N_O defect in a-In-Ga-Zn-O with a cation ratio of In:Ga:Zn = 1:4:1, 3-fold O site, pre-defect bonds to Ga of 1.85/1.91/2.01 Å | HSE06 (relaxed in HSE06) (remark: a learned potential made the glass; not checked against measurements, and a related check on crystals missed; one site in one model) | E_c − ε(+/0): 0.38 eV | E_c − ε(0/-): 0.95 eV | ε(+/-) − E_v: 2.13 eV | ε(+/0) − E_v: 2.42 eV | ε(0/-) − E_v: 1.85 eV
gas-phase addition of NH₃ to WOF₄ to form W(NH₂)(OH)F₄ | r2SCAN-D4//ωB97X-D3(BJ) (ωB97X-V for some structures) (remark: not checked against measurements) | activation enthalpy ΔH‡ at 298 K for the singlet pathway from isolated reactants: 93.3 kJ mol⁻¹
gaseous MoClI, name: chloroiodomolybdenum | ωB97M-V//ωB97X-D3(BJ) | ΔE_relax (cation, neutral geometry → cation geometry): -0.13 eV | anion relaxation energy (E_relaxed − E_neutral geometry): -0.69 eV
gas-phase dissociative ionization e⁻ + HfCl(OEt) → Hf(OEt)⁺ + Cl + 2 e⁻ | r2SCAN-D4//ωB97X-D3(BJ) (remark: not checked against measurements; the spin-orbit correction may lower a closed shell slightly too much) | 0 K thermochemical threshold energy: 11.29 eV
H_i in a-In-Ga-Zn-O (In:Ga:Zn = 2:1:1), 171-atom model no. 7 | HSE06 (relaxed in HSE06) (remark: a learned potential made the glass; the activation energy is too high, to judge by measurements) | migration energy for long-range transport measured from the global-minimum site, charge state +1: 1.25 eV
Si2H6 adsorbed on Ir(111) precovered with 1.9 acac per nm², 1.61 nm² cell, acac: acetylacetonate | rev-vdW-DF2 (remark: an adsorbed state may be short-lived; only a state on top of the layer, and a chemisorbed one may have been missed; it may split as it lands) | maximum Si-H bond length within the adsorbate: 1.50 Å | d(Si–Si) in the adsorbate: 2.35 Å
AlH(CH₃)Cl* on Al/Ni-terminated NiAl(110) | detailed balance with unit sticking on RPBE//rev-vdW-DF2 (remark: the same calculation in rev-vdW-DF2 missed its lab check on binding energies) | common logarithm of the desorption rate coefficient k_des in s⁻¹ at 200 °C: 5.4 | common logarithm of the desorption rate coefficient k_des in s⁻¹ at 300 °C: 7.4 | common logarithm of the desorption rate coefficient k_des in s⁻¹ at 400 °C: 8.8
RuAl in Pm3̄m, tensile axis ∥ [100], all other σ_ij = 0 | GGA-PBEsol | true tensile stress at 15% strain: 23.4 GPa | true tensile stress at 16.2% strain: 23.0 GPa | true tensile stress at 17.5% strain: 21.9 GPa
EI fragmentation pathway RhS + e⁻ → Rh⁺ + S + 2e⁻ (gas phase) | CCSD(T)//ωB97X-D3(BJ) (remark: not checked against measurements; a large triples correction; an atom's spin-orbit lowering may be too small) | 0 K thermochemical threshold energy: 10.99 eV
rearranged form of amorphous Si3N4 with NH2 and NH, one impact of a neutral 25 eV Ar atom, incident along the normal, aimed at a point 0.1 Å from the middle of the widest gap between the top atoms, on a line that passes 1.87 Å from H 2.1 Å below the top and 0.54 Å from N 3.1 Å below the top, slab at 0 K, depths below the host's highest atom, negative above it | r2SCAN molecular dynamics (remark: the total energy wasn't well conserved; one trajectory, not a mean; a learned potential made the glass) | slab KE at t = 40.5 fs: 9.41 eV | slab KE at t = 56.4 fs: 5.84 eV | slab KE at t = 134.4 fs: 7.11 eV | slab KE at t = 194.3 fs: 7.22 eV | slab KE at t = 239.2 fs: 6.57 eV | slab KE at t = 298.7 fs: 5.72 eV
amorphous InZnO_x (In/Zn = 1/5), O atom (bonded to 1 In and 3 Zn; 3.80 Å from the defect) at interstitial H (charge +1; as a hydroxyl; nearest metals Zn at 2.3 Å, Zn at 2.4 Å, Zn at 2.4 Å, Zn at 2.5 Å and Zn at 2.9 Å) | r²SCAN (remark: not checked against measurements; a learned potential made the glass; includes a lasting rearrangement of the glass; without the cell's charged background, about 0.2 eV higher per unit of positive charge; with the core hole its sign may differ) | initial-state oxygen 1s core-electron binding energy minus its mean value in the film without defects: -0.15 eV | O 1s BE shift (initial state only, same atom, defective minus pristine): -0.13 eV
tetragonal perovskite BaTiO₃, cobalt-on-barium substitution | r2SCAN with HSE06 band edges (remark: the perfect host is probably unstable at 0 K; less sure for a partly filled d or f shell; the host's gap is unsure; this method missed its lab check) | ε(2+/+) − E_v: 0.54 eV | E_c − ε(2+/+): 2.76 eV | ε(+/0) − E_v: 1.89 eV | E_c − ε(+/0): 1.42 eV
aqueous conversion of [Zn(C4H5O6)(H2O)4]⁺ (octahedral, singlet, ligand bound by 1 alcohol OH and 1 carboxyl O, protonated at alcohol O, carboxyl O and coordinated alcohol O) to [Zn(C4H5O6)(H2O)5]⁺ (octahedral, singlet, ligand bound by 1 carboxyl O, protonated at alcohol O ×2 and carboxyl O), balanced by liquid water; ligand, in any protonation state: L-tartrate | ωB97M-V/SMD//B3LYP-D4 with no outer waters (remark: not checked against measurements) | ΔG° at 25 °C: 9.7 kJ mol⁻¹
diamond cubic Si in Fd-3m, Sb on Si's site next to interstitial Si, charge 0, spin 1/2, about Cs symmetry, nucleus: Sb with 2 Si at 2.45 to 2.47 Å, part of the defect and with the most spin | PBEsol on HSE06 geometries | electric quadrupole coupling eQV_zz/h of the antimony-121 nucleus: -315 MHz | net unpaired spin inside the atomic Voronoi polyhedron: 0.319 electrons
Cu-for-Ni substitution in amorphous Zr₆₁Ni₃₉, mean across local environments, one per site | r²SCAN (remark: a learned potential made the glass) | Cu Bader charge: -1.08 e | V_B(Cu): 18.0 Å³ | on-site magnetic moment of Cu: 0.0 μ_B | first-neighbour distance of the Cu atom: 2.50 Å
a-In–Ga–Zn–O with cation ratio In:Ga:Zn = 2:3:1, H atom (neighbours Ga at 1.54 Å (which has 3 O), Ga at 1.92 Å (4 O); nearest O at 2.38 and 2.50 Å) at interstitial H (charge -1; as H on metal; nearest metals Ga at 1.5 Å, Ga at 1.9 Å, Ga at 3.1 Å, Ga at 3.6 Å and In at 3.8 Å) | HSE06 on r2SCAN geometries (remark: such values missed their lab check, which had only other elements; a learned potential made the glass; usually not the lowest form at this charge; includes a lasting rearrangement of the glass) | ²H C_Q: 0.097 MHz | EFG tensor asymmetry: 0.17
initially bare Mo(110), after adsorbing 4.8 F per nm², reaction HF(g) → F(surface) + 1/2 H2(g), 0.84 nm² cell | r2SCAN+rVV10 (remark: this method missed its lab check) | ΔE_r averaged over coverage from 0 to this value: -1.55 eV
bare TiN(100), reaction C6H6N* + H2O → aniline + OH* at a full inhibitor layer of aniline (bound by aniline → C6H6N* + ½ H2; 4.5 per nm²), 1.78 nm² cell, gas at 10 Pa | transition-state theory on rev-vdW-DF2//r2SCAN+rVV10 (remark: r2SCAN+rVV10 missed its lab check on layers' densities and losses) | log10 of the net rate per site in s⁻¹ at 150 °C, for this reaction in the absence of competing ones: 1.1 | log10 of the net rate per site in s⁻¹ at 250 °C, for this reaction in the absence of competing ones: 3.5 | log10 of the net rate per site in s⁻¹ at 350 °C, for this reaction in the absence of competing ones: 4.0 | log10 of the net rate per site in s⁻¹ at 450 °C, for this reaction in the absence of competing ones: 4.2
amorphous form of In₂O₃, O atom (bonded to 3 In; 3.82 Å from the defect) at an O vacancy holding one H (charge +1; as H on metal; the missing O was bonded to 3 In; nearest metals In at 1.9 Å, In at 2.3 Å, In at 2.4 Å, In at 3.4 Å and In at 4.0 Å) | r²SCAN (remark: not checked against measurements; a learned potential made the glass; without the cell's charged background, about 0.2 eV higher per unit of positive charge; with the core hole its sign may differ) | initial-state oxygen 1s core-electron binding energy minus its mean value in the film without defects: 0.10 eV | O 1s BE shift (initial state only, same atom, defective minus pristine): 0.19 eV
amorphous In-Ga-Zn oxide (In:Ga:Zn = 3:1:1), O atom (bonded to 3 In and 1 Zn; 2.90 Å from the defect) at an O vacancy holding one H (charge -1; as H on metal; the missing O was bonded to 2 In and 2 Zn; nearest metals Ga at 1.6 Å, In at 1.6 Å, Zn at 2.1 Å, Ga at 3.2 Å and Zn at 3.4 Å) | LAK on r2SCAN geometries (remark: such values missed their lab check; a learned potential made the glass; it may ionize in a larger cell; metals trap two of the electrons, and in HSE06 such forms are almost never as stable as charge +1) | oxygen-17 quadrupolar coupling C_Q: -2.19 MHz
a-In–Ga–Zn–O with cation ratio In:Ga:Zn = 1:1:4, Zn atom (with a share of the trapped electrons; neighbours O at 1.98, 2.03 and 2.03 Å; nearest metal Zn at 2.52 Å; 1.76 Å from the defect) at an O vacancy (charge 0; the missing O was bonded to 4 Zn; nearest metals Zn at 1.5 Å, Zn at 1.8 Å, Zn at 1.9 Å, Zn at 3.2 Å and Zn at 3.3 Å) | r²SCAN (remark: such values missed their lab check; a learned potential made the glass) | zinc-67 quadrupolar coupling C_Q: 12.0 MHz | EFG tensor asymmetry: 0.46
the gas-phase dissociative ionization e⁻ + AlMe(nPr) → Al(nPr) + CH3⁺ + 2 e⁻ | ωB97M-V//ωB97X-D3(BJ) (remark: not checked against measurements) | 0 K thermochemical threshold energy: 11.55 eV
monoclinic Ga₂O₃, niobium-on-gallium substitution, 4i Wyckoff site, 6 O neighbours, mean distance 2.00 Å | DD-RSH-CAM | distance between Nb and its nearest neighbor O in the +2 charge state: 1.89 Å | magnitude of the Nb displacement from its lattice site for defect charge +2: 0.08 Å | distance between Nb and its nearest neighbor O in the +1 charge state: 1.96 Å | magnitude of the Nb displacement from its lattice site for defect charge +1: 0.02 Å | distance between Nb and its nearest neighbor O in the 0 charge state: 2.05 Å | magnitude of the Nb displacement from its lattice site for defect charge 0: 0.03 Å
amorphous InGaO_x (In/Ga = 1/1), In atom (with a share of the trapped electrons; neighbours O at 2.14, 2.16, 2.30, 2.31 and 2.38 Å; nearest metal In at 3.02 Å; 3.11 Å from the defect) at interstitial H (charge -1; as a hydroxyl; nearest metals Ga at 2.4 Å, Ga at 2.4 Å, Ga at 2.6 Å, In at 2.9 Å and In at 3.1 Å) | r²SCAN (remark: a learned potential made the glass; it may ionize in a larger cell; metals trap two of the electrons, and in HSE06 such forms are almost never as stable as charge +1; includes a lasting rearrangement of the glass) | defect-induced increase in the s-electron population of the atom's sphere: 0.06
the gas-phase dissociation AuCl(PMe3)⁺ → Au(PMe3) + Cl⁺ | ωB97M-V//ωB97X-D3(BJ) (remark: not checked against measurements) | dissociation energy D_0: 8.81 eV
4H-SiC in P6₃mc, interstitial hydrogen adjacent to carbon on the silicon site, Si_h site, net magnetic moment 0 μB at q = +1 and 1 μB at q = 0, not the lowest-energy form but a metastable one at q = +1 | DD-r2SCAN | ε(+/0) − E_v: 1.50 eV | E_c − ε(+/0): 2.01 eV
MoP₄ in C2/c, r²SCAN geometry, a < c < b setting | r2SCAN + spin-orbit coupling + Boltzmann transport with a constant mean free path (remark: not checked against measurements; its Fermi surface is small, so slight doping could change this greatly) | transverse orbital magnetoresistance Δρ/ρ at Bλ = 100 T nm (averaged over three axes): 3.4 % | transverse orbital magnetoresistance Δρ/ρ at Bλ = 1000 T nm (averaged over three axes): 170 % | relative resistivity change from orbital motion in a longitudinal magnetic field, averaged over three axes at Bℓ = 100 T nm: 0.63 % | relative resistivity change from orbital motion in a longitudinal magnetic field, averaged over three axes at Bℓ = 1000 T nm: 8.1 %
CHOH* → CH* + OH* on the Si-terminated ZrSi₂(021) surface (c < a < b) | rev-vdW-DF2 (remark: this method missed its lab check) | transition-state energy relative to the adsorbed reactant: 0.84 eV
gaseous SnH(OMe)2, name: hydridodimethoxotin | PBE0-D3(BJ)//ωB97X-D3(BJ) (remark: not checked against measurements) | vertical ionization energy: 8.24 eV | adiabatic ionisation potential (AIP): 7.38 eV | vertical electron affinity: 1.71 eV | adiabatic electron affinity (AEA): 2.48 eV | negative-ion vertical detachment energy: 3.09 eV
ZrPtGa in P-62m, r2SCAN structure | r2SCAN + Boltzmann transport with a constant relaxation time (remark: this method missed its lab check on Hall coefficients for a constant mean free path; so anisotropic that a polycrystal's value can lie far from the mean; numerically unsure, as it hardly conducts in one direction) | ordinary low-field Hall coefficient R_H for B ∥ a at 295 K (negative for electrons): 2.73 ×10⁻¹⁰ m³/C | ordinary weak-field Hall coefficient at 295 K with the field along the c axis (negative for electron-like carriers): -27.5 ×10⁻¹⁰ m³/C | orientationally averaged weak-field ordinary Hall coefficient at 295 K: -7.34 ×10⁻¹⁰ m³/C
the gas-phase dissociative ionization e⁻ + NClBr2 → NBr2⁺ + Cl + 2 e⁻ | PBE0-D3(BJ)//ωB97X-D3(BJ) (remark: not checked against measurements) | 0 K thermochemical threshold energy: 11.14 eV
an isolated pair of neutral Cu and Ir atoms, lowest electronic state found, relative to the separate atoms | scalar-relativistic MP2 (remark: not checked against measurements; lacks spin-orbit coupling, which matters here) | two-body interaction energy at 1.6 Å separation: 6.775 eV | two-body interaction energy at 1.8 Å separation: 1.063 eV | two-body interaction energy at 2 Å separation: -1.377 eV | two-body interaction energy at 2.2 Å separation: -2.151 eV